Within r²SCAN, YNbIr2Sb2 (space group Pmn2_1, orthorhombic) is found to have a frequency of the highest polar LO mode of 255 cm⁻¹.
Ba3Al2F12 (space group Pnnm, orthorhombic) (absolute temperature 300 K) was studied in r²SCAN, where its κL along a equals 0.83 W m⁻¹ K⁻¹, its lattice thermal conductivity κl in the b direction equals 0.82 W m⁻¹ K⁻¹ and its lattice thermal conductivity along [001] equals 1.2 W m⁻¹ K⁻¹.